DFT results

At the DFT-r2SCAN level, BiSc2NaO6 [R3] shows a lowest zone-center optical phonon frequency (negative if imaginary) of 148.7 cm^-1, an average ε∞ of 4.460, a polarization-averaged long-wavelength refractive index of 2.112 and a Δn (ne − no) of -0.082.
At the PET-OMAD-S (machine-learned potential) level, TiMo2CN2 [I4mm] shows a lowest zone-center optical phonon frequency (negative if imaginary) of 39.83 cm^-1.
At the SevenNet-l3i5 (machine-learned potential) level, Cd2Ca2KAs3 [R-3m] shows a lowest zone-center optical phonon frequency (negative if imaginary) of 34.49 cm^-1.
At the MACE-MPA-0 (machine-learned potential) level, Ba5TeSe4 [Immm] shows a lowest zone-center optical phonon frequency (negative if imaginary) of 46.80 cm^-1.
According to PET-MAD-S 1.6 (machine-learned potential), ε-InAu3 has a lowest zone-center optical phonon frequency (negative if imaginary) of 39.09 cm^-1.
According to DFT-r2SCAN, wurtzite-kesterite ZnCu2SiS4 (-1.2% biaxial strain in the (100) plane) has a lowest zone-center optical phonon frequency (negative if imaginary) of 69.11 cm^-1, an average ε∞ of 6.764 and a polarization-averaged long-wavelength refractive index of 2.601.
At the DFT-r2SCAN level, PbAg5 [R32] shows a lowest zone-center optical phonon frequency (negative if imaginary) of 47.78 cm^-1.
At the DFT-r2SCAN level, TaPt3Zn2 [P4/mmm] shows a lowest zone-center optical phonon frequency (negative if imaginary) of 58.90 cm^-1.
According to DFT-HSE06, MoN [P63/mmc] (+0.5% uniaxial strain along [0001]) has a lowest zone-center optical phonon frequency (negative if imaginary) of 120.9 cm^-1.
According to DFT-r2SCAN, AlNbO4 [Cmmm] has a lowest zone-center optical phonon frequency (negative if imaginary) of -62.37 cm^-1, an average ε∞ of 4.706 and a polarization-averaged long-wavelength refractive index of 2.169.
At the r²SCAN+D3(BJ) level, PbMnBr2I2 [C2/m] shows a lowest zone-center optical phonon frequency (negative if imaginary) of 40.46 cm^-1.
At the DFT-PBEsol level, MgSiP2O8 [C2/m] shows a lowest zone-center optical phonon frequency (negative if imaginary) of 139.7 cm^-1, an average ε∞ of 2.943, an average lattice thermal conductivity at 300 K of 8.945 W/m-K, a direction-averaged lattice contribution to the thermal conductivity at 300 K with every element isotopically pure of 8.997 W/m-K and a polarization-averaged long-wavelength refractive index of 1.715.